LDA gives a (001) slab of rock-salt aluminum nitride (6.1 Å film) a surface formation energy of 1.7 J/m^2.
PBE+D3 gives a (001) slab of tetragonal rutile tin dioxide (6.4 Å film) a surface formation energy of 1.8 J/m^2.